a-In<sub>2</sub>O<sub>3</sub>, O atom (bonded to 4 In at 2.10 to 2.34 Å) (the lower in coupling of 2 such), sample 6, generated by quenching, no defect introduced
functional: r²SCAN
remark: such values missed their lab check; a learned potential made the glass
¹⁷O quadrupole coupling C_Q (eQV_zz/h): -1.54 MHz
asymmetry parameter η of the electric field gradient tensor: 0.39

gaseous Re(OH)4, name: tetrahydroxorhenium
functional: binary-encounter-Bethe (BEB) theory on G0W0 levels//ωB97X-D3(BJ)
remark: not checked against measurements
total ionization cross section at an incident electron energy of 70 eV: 13.8 Å²
total ionization cross section at an incident electron energy of 100 eV: 13.9 Å²
total ionization cross section at an incident electron energy of 200 eV: 11.7 Å²
total ionization cross section at an incident electron energy of 500 eV: 7.20 Å²
total ionization cross section at an incident electron energy of 1000 eV: 4.45 Å²

abstraction reaction Ga(C<sub>2</sub>H<sub>5</sub>)<sub>3</sub> + CF<sub>3</sub> → Ga(C<sub>2</sub>H<sub>4</sub>)(C<sub>2</sub>H<sub>5</sub>)<sub>2</sub> + CHF<sub>3</sub> in the gas phase
functional: transition-state theory with Eckart tunneling on PW6B95-D3(BJ)//ωB97X-D3(BJ)
log10(k<sub>∞</sub>/cm³ molecule⁻¹ s⁻¹) at 100 °C: -16.7
log10(k<sub>∞</sub>/cm³ molecule⁻¹ s⁻¹) at 200 °C: -16.3
log10(k<sub>∞</sub>/cm³ molecule⁻¹ s⁻¹) at 300 °C: -16.0
log10(k<sub>∞</sub>/cm³ molecule⁻¹ s⁻¹) at 400 °C: -15.7

InGaZnO<sub>4</sub> (amorphous), reaction Ga-O + H2O → Ga-OH + H-O of one molecule with one Ga-O bond, at one 1.91 Å bond between the attacked Ga (bonded to 5 O) and the leaving O (bonded to 2 Ga and 1 In, at 104° and 105° to the bond), selected for its low transition state
functional: rev-vdW-DF2 on r²SCAN+rVV10 geometries
remark: barely checked against measurements; a learned potential made the glass; other bonds change too; probably about 0.2 eV too low, to judge by coupled cluster on molecules; the search is unsure in glasses with a metal; includes the molecule's move from another atom, where it may react more easily; a higher saddle may lie on the way
barrier height from the molecule's lowest-energy configuration adjacent to the bond: 0.98 eV

zinc-blende GaSb, Sb antisite on the Ga site, lowest formation energy configuration for each q
functional: DD-r²SCAN
remark: not checked against measurements
charge-state transition level (1+/0) referenced to the VBM: 0.58 eV
d(E<sub>T</sub> − E<sub>V</sub>)/dp, +1/0 level: 17 meV/GPa
pressure coefficient of E<sub>C</sub> − ε(+1/0): 128 meV/GPa

one adsorbed Pb atom on the bare (10-10) surface of AlN
functional: r²SCAN+rVV10
adatom–N bond length (shortest) at the lowest-barrier diffusion transition state: 2.32 angstrom
z<sub>TS</sub> − z<sub>top</sub>(clean) for the lowest-barrier hop: 1.99 angstrom
Bader charge at the transition state of the lowest-barrier hop: 0.24 e
abs(m<sub>s</sub>) of the adatom from Hirshfeld partitioning, saddle point of the lowest-barrier hop: 0.00 Bohr magnetons

SiMe3(NHSiMe3) adsorbed on Si(100)-(2×1), with one F on each dimer atom, non-dissociative adsorption, θ = 0.85 nm⁻²
functional: rev-vdW-DF2//r²SCAN+rVV10
remark: not checked against measurements
adsorption energy E<sub>ads</sub> (negative = exothermic): -0.42 eV

polar Pca2₁ phase of HfO<sub>2</sub> with 6.25 cat.% La and 6.25 cat.% Ta, (001)-oriented film at -2% epitaxial strain, biaxial, one Hf<sub>28</sub>La<sub>2</sub>Ta<sub>2</sub>O<sub>64</sub> special quasirandom structure, uniform switching through the t-phase
functional: r²SCAN+rVV10
mean anion displacement between the two polarization states, relative to the cations: 0.584 angstrom
average dynamical charge per anion along the switching path: -2.03 e

corundum (Al<sub>2</sub>O<sub>3</sub>), H at an interstitial site next to substitutional Zn on the Al site, charge +2, spin 1, about C1 symmetry, nucleus: O with 4 Al at 1.87 to 2.02 Å, 2.49 Å from the atom with the most spin
functional: HSE06
a<sub>iso</sub>(¹⁷O): -9.05 MHz
axial component of the ¹⁷O hyperfine tensor, (A∥ − A<sub>iso</sub>)/2: -10.9 MHz
¹⁷O quadrupole coupling constant: -0.96 MHz
η<sub>Q</sub>: 0.81
site spin magnetisation (Voronoi-cell integration): 0.123 electrons
s-projected spin magnetization within the atom's PAW sphere: 0.003 electrons

Al on Si's site with added H near the interface of nitrided SiO2 on the polar faces of 4H-SiC, 5.8 Å into the 4H-SiC from interface 1 (4H-SiC Si face (0001), SiO<sub>2</sub> nitrided)
functional: r²SCAN
remark: one site in one model; not checked against measurements
H trapping energy relative to the H interstitial 4.9 Å into 4H-SiC (positive = bound), E<sub>F</sub> = E<sub>V</sub> of 4H-SiC: 0.79 eV
binding energy of H (positive for bound) referenced to the H interstitial 4.9 Å deep in 4H-SiC, E<sub>F</sub> at midgap of 4H-SiC: 1.11 eV
dissociation energy to interstitial H 4.9 Å inside the 4H-SiC, Fermi level at the bottom of the 4H-SiC conduction band: -0.57 eV

amorphous oxide of Ga and Zn in the atomic ratio 2:1, O atom (bonded to 2 Ga and 2 Zn; 2.74 Å from the defect) at an O vacancy holding one H (charge -1; as H on metal; the missing O was bonded to 3 Ga; nearest metals Ga at 1.5 Å, Ga at 1.7 Å, Ga at 2.1 Å, Zn at 3.6 Å and Ga at 3.6 Å)
functional: LAK on r²SCAN geometries
remark: such values missed their lab check; a learned potential made the glass; metals trap two of the electrons
¹⁷O quadrupole coupling C_Q (eQV_zz/h): 2.86 MHz

F interstitial in 2:1:3 (In:Ga:Zn) amorphous In-Ga-Zn oxide, site mean
functional: DD-PBE0
remark: a learned potential made the glass; not checked against measurements; a lower hop is often missed; one hop doesn't show how mobile it is
lowest F hopping barrier, q = -1: 0.94 eV

monoclinic Ga<sub>2</sub>O<sub>3</sub>, Ga-site vacancy next to substitutional In on the Ga site, charge -1, spin 1, on the Ga site with 4 O at a mean 1.84 Å and the Ga site with 6 O at a mean 2.00 Å, about Cs symmetry, nucleus: Ga with 6 O at 1.91 to 2.09 Å, 1.98 Å from the atom with the most spin, mean of 2 alike
functional: r²SCAN on HSE06 geometries
nuclear quadrupole coupling constant (NQCC) of gallium-69: 11.5 MHz
site spin magnetisation (Voronoi-cell integration): -0.007 electrons

intermediate in the aqueous cleavage of the Si-N bond of Si(NHSiH3)(NH2)2-NHSiH3 (a cluster model of silicon nitride) by HO2⁻ (keeping its O-O bond), 3 further explicit waters, etchant at 1 mol/L, associative path; at this point: adduct
functional: B3LYP-D4/C-PCM
distance between the central Si and the leaving N: 1.786 angstrom
new Si–O bond length: 1.909 angstrom
entering group–reaction centre–leaving group bond angle: 85 °

the reaction MoBr4* → MoBr3* + Br* on Mo(110) precovered with 10.7 NH per nm², 1.12 nm² cell
functional: RPBE//rev-vdW-DF2
remark: an adsorbed state may be short-lived
reaction barrier measured from the adsorbed reactant: 0.02 eV

isolated slab with 8 metal-atom layers built from bulk P21/c HfO<sub>2</sub> in the (110) orientation, each surface carrying 3 added HCl per 38 Å²
functional: r²SCAN+rVV10
remark: not checked against measurements; sensitive to the arrangement of H; the k-mesh can miss a band edge
ionisation potential averaged over the two faces: 8.14 eV
average electron affinity (EA) of the top and bottom surfaces: 4.05 eV

the aqueous cleavage of the Ga-N bond of Ga(OH)F(H2O)-NHGa(OH)2(H2O) (a cluster model of GaN) by HCl, 3 further explicit waters, etchant at 1 mol/L, its parts already together, a path on which the metal first binds the new group
functional: ωB97M-V/SMD//B3LYP-D4
remark: this method missed its lab check; the metal has fewer neighbors than in many solids, so may react far more easily than its film; the metal may hold too few waters; ωB97M-V's barriers on metals are below measured ones; forms with a further bridge, which can be much lower, were left out
Gibbs free energy barrier at 25 °C (largest rise from the reactants or any preceding minimum): 55.3 kJ mol⁻¹
log₁₀(k<sub>TST</sub>/s⁻¹) per bond (25 °C, [preassociated etchant] = 1 M): 3.1

amorphous oxide of Ga and Zn in the atomic ratio 5:1, O atom (bonded to 2 Ga and 1 Zn at 1.83 to 2.01 Å), sample 7, generated by quenching, no defect introduced
functional: r²SCAN
remark: such values missed their lab check; a learned potential made the glass
¹⁷O quadrupole coupling C_Q (eQV_zz/h): 6.35 MHz
asymmetry parameter η of the electric field gradient tensor: 0.20

initially bare hexagonal La<sub>2</sub>O<sub>3</sub>(0001) after adsorption of 11.6 HBr per nm², A = 1.20 nm² per surface cell
functional: HSE06//r²SCAN+rVV10
remark: a rebuilt layer, which a real surface needn't reach
change in vacuum level on surface modification, aligned to the potential in the slab interior: 2.08 eV

m-ZrO<sub>2</sub>, substitutional Pd on the Zr site, charge -3, spin 1/2, about C1 symmetry, nucleus: O with 2 Zr at 1.95 to 2.06 Å and 1 Pd at 2.09 Å, 2.09 Å from the atom with the most spin
functional: r²SCAN on HSE06 geometries
¹⁷O quadrupole coupling constant: -1.80 MHz
site spin magnetisation (Voronoi-cell integration): 0.044 electrons

Co [#225], free-standing (100) slab, 2.94 nm thick,, 17-layer slab at 300 K, current in the [011] direction, from site projections within atomic spheres
functional: PBEsol
remark: a lower magnetic state may have been missed
fraction of the ballistic conductance carried by surface states (more than 75% of their weight within 5 Å of the surface): 4 %

elementary step Ir(CH<sub>2</sub>CHCH<sub>2</sub>)(CO)<sub>3</sub>* + O* → Ir(CH<sub>2</sub>CHCH<sub>2</sub>)(CO)<sub>2</sub>* + CO<sub>2</sub>* on Ir(100)
functional: optB88-vdW//rev-vdW-DF2
remark: this method puts whole depositions too far uphill
reaction energy for separately adsorbed reactants and products: 0.52 eV

In on Si's site with added H near the interface of pseudomorphic Si0.75Ge0.25 on Si(001), within Si<sub>0.75</sub>Ge<sub>0.25</sub>, 3.4 Å from interface no. 1
functional: HISS
remark: one site in one model; shallow levels aren't counted
thermodynamically stable charge state for all Fermi levels in the Si<sub>0.75</sub>Ge<sub>0.25</sub> gap: 0.00 e

Fe3 cluster on freestanding monolayer MoS<sub>2</sub> with one in 16 top S atoms missing, lowest-energy isomer identified, without surface reaction
functional: r²SCAN+rVV10
remark: this method missed its lab check; rests on an intact structure that is metastable against reacting with the surface
formation energy per metal atom (reference: bulk metal): 1.54 eV
binding energy per atom relative to free atoms (positive = bound): 3.35 eV

amorphous oxide of In and Ga in the atomic ratio 1:1, Ga atom (bonded to 4 O; 3.70 Å from the defect) at interstitial H (charge -1; as a hydroxyl; nearest metals Ga at 2.4 Å, In at 2.5 Å, In at 2.6 Å, Ga at 3.1 Å and In at 3.2 Å)
functional: HSE06 on r²SCAN geometries
remark: such values missed their lab check; a learned potential made the glass; metals trap two of the electrons, and in HSE06 such forms are almost never as stable as charge +1; includes a lasting rearrangement of the glass
gallium-71 quadrupolar coupling C_Q: 17.1 MHz

O abstraction from HCHO* to give CH<sub>2</sub>* and O* on Ru(0001) bearing 1.3 PhEt per nm², 1.59 nm² cell, PhEt: ethylbenzene
functional: rev-vdW-DF2
remark: this method missed its lab check on clean surfaces' barriers; the clean surface's cell may differ in width
transition-state energy relative to that on the clean surface, both referenced to the gas phase: 0.06 eV

normal Si–O bond near the interface of SiO<sub>2</sub> on Si<sub>0.75</sub>Ge<sub>0.25</sub>(001) with its lattice strained to that of Si, 0.8 Å into the amorphous SiO2 from interface 1, total charge 0, reaction: Si-O + HF → Si-F + H-O
functional: RPBE
remark: one path at one site in one model; not checked against measurements
E<sub>a</sub> (forward): 1.64 eV
E<sub>a</sub>,rev: 0.30 eV
total-energy change from initial to final state: 1.34 eV

initially bare W(110), then modified (added H: 14.2 per nm²), recoil ejection of H from the surface, kick along the outward normal to the H atom, which has 3 H-W bonds to the surface and is outermost, 0.85 nm² cell at 0 K, one trajectory after a recoil of 3.294 eV
functional: r²SCAN molecular dynamics
normal component of the H kinetic energy after 2.21 fs: 2.71 eV
normal component of the H kinetic energy after 4.81 fs: 1.63 eV
normal component of the H kinetic energy after 8.37 fs: 0.68 eV
normal component of the H kinetic energy after 13.57 fs: 0.32 eV
normal component of the H kinetic energy after 20.56 fs: 0.17 eV

clean (110) facet of GaAs, etch step (*AsH)(*F)GaF2 → the surface without it + GaF3(g) (GaF3 leaving; once the site has reacted with 3 HF), 1.35 nm² slab model
functional: RPBE//r²SCAN+rVV10
remark: not checked against measurements; it's only for a move to another site; the saddle may be that of another motion
activation energy E<sub>a</sub>: 0.66 eV
ΔE‡_rev (adsorbed products → TS): 0.65 eV
effective barrier (largest energy rise from an earlier to a later state along the pathway, including desorption): 0.97 eV

wurtzite GaN [P63mc], F on N's site next to Mn on Ga's site, net spin 4 μB at charge 0 and 5 μB at charge -1
functional: DD-r²SCAN
remark: one charge is never the lowest (negative U); may be a broken-symmetry spin state; it has rearranged away from the named sites; from an extrapolated curve; such barriers missed their lab check, and real ones can be far lower
electron capture barrier from Marcus theory (initial charge state 0): 0.09 eV
Marcus activation energy for hole capture by the defect in charge state -1: 0.89 eV

single Hf atom on freestanding monolayer 1H-TaS<sub>2</sub> with an O_S substitutional defect in the upper face, saddle-point geometry for through-sheet diffusion
functional: rev-vdW-DF2
r<sub>min</sub>(Hf–Ta): 3.09 angstrom
distortion energy of the sheet: 6.56 eV

α-cristobalite SiO<sub>2</sub>(101) with a single-silanol density of 4.9 nm⁻², band of the antisymmetric Si-O stretch of O bonded to two Si (one mode per cell) at the reacting site after the step O-H* + SiH3(NiPr2) → O-SiH3* + HNiPr2, A<sub>cell</sub> = 1.6 nm²
functional: rev-vdW-DF2
remark: not checked against measurements; another conformer than in r2SCAN+rVV10; the product may have lower forms
infrared intensity per cell for polarization perpendicular to the surface: 220 km/mol